Formula  Symmetry  Case  Functional  Remark  Result
β-ZrF4(-111)  -  reaction Zr* + 4 F* + Si(CH3)3(OCH3)(g) → Zr vacancy + ZrF3(OCH3)(g) + SiF(CH3)3(g) at a top Zr atom (originally bonded to 6 F), 1.80 nm² cell  rev-vdW-DF2//r²SCAN+rVV10  r2SCAN+rVV10 missed its lab check on which materials etch  overall reaction energy, normalized per atom removed 1.86 eV
clean Ru(0001) surface  -  reaction HfCpCl3 → Hf(C5H5)Cl2* + Cl* (HfCpCl3 = trichloro(cyclopentadienyl)hafnium) at a full inhibitor layer of acetylacetone (enol) (bound by Hacac → C5H7O2* + ½ H2; 2.5 per nm²), less one molecule per cell,, 1.57 nm² cell  optB88-vdW//r²SCAN+rVV10  not checked against measurements; the inhibitors move aside, over an unknown barrier  final-state energy with products adsorbed, relative to reactants at infinite separation -1.75 eV
dissociation of adsorbed CH$_2$CH into adsorbed C$_2$H$_2$ and an adsorbed H atom on Al-terminated γ-TiAl(110)  -  -  optB88-vdW//rev-vdW-DF2  the same calculation in rev-vdW-DF2 missed its lab check  barrier height from the adsorbed reactant to the transition state 0.39 eV
Nb(110)/w-Al$_{0.67}$Sc$_{0.33}$N(0001)/Nb(110) capacitor in short circuit  -  8 cation planes thick, ordered alloy with zigzag chains of the rarer cation, bcc Nb strained to fit the film, abrupt single-domain model  PBEsol with a finer k-mesh on r²SCAN+rVV10 geometries  the same calculation in HSE06 missed its lab check; the electrode is strained by up to 5.1%  n-type Schottky barrier with polarisation pointing away from the interface 0.59 eV; Schottky barrier for electrons Φ$_{Bn}$ (P toward the contact) 0.68 eV; hole barrier height for polarization directed away from the interface 2.23 eV; φ$_{Bp}$ at the interface where P points from the film into the electrode 2.14 eV
O_i defect in amorphous In-Ga-Zn oxide, cation ratio In:Ga:Zn = 3:2:1  -  charge -2, as an oxide ion, with O bonded to Ga at 1.95 Å, Zn at 2.01 Å, In at 2.23 Å, Zn at 2.39 Å  r²SCAN  a learned potential made the glass  highest defect-mode frequency in the harmonic, fixed-host approximation 539 cm^-1; AIM charge q(O) of that atom -1.31 e
rutile germanium(IV) oxide  -  nitrogen-for-oxygen substitution next to an oxygen vacancy defect (N$_\text{O}$–v$_\text{O}$), charge +2, spin 1/2, about C2v symmetry, nucleus: Ge with 4 O at 1.76 to 1.88 Å and 1 N at 1.86 Å, 1.86 Å from the atom with the most spin, mean of 2 alike  r²SCAN on HSE06 geometries  the isotropic part lacks core polarization  isotropic component of the germanium-73 hyperfine tensor 21.1 MHz; ⁷³Ge dipolar hyperfine constant T (A∥ = a$_{iso}$ + 2T) 0.54 MHz
molybdenum  Im$\bar{3}$m  freestanding 0.22 nm (110) film, 1 atomic layer  PBEsol + non-self-consistent spin-orbit coupling on rescaled r²SCAN geometries  the relaxation wasn't fully converged; functionals differ widely on its moments  density of states at the Fermi level 2.10 states/(eV atom)
low quartz (silicon(IV) oxide)  -  hafnium-for-silicon substitution next to the oxygen self-interstitial (Hf$_\text{Si}$–O$_\text{i}$), charge -1, spin 1/2, about C1 symmetry, nucleus: Si with 4 O at 1.59 to 1.63 Å, 2.96 Å from the atom with the most spin  HSE  the isotropic part lacks core polarization  ²⁹Si isotropic hyperfine coupling constant 1.24 MHz; ²⁹Si anisotropic HFCC A$_{aniso}$ (A∥ = A$_{iso}$ + 2A_aniso) -0.42 MHz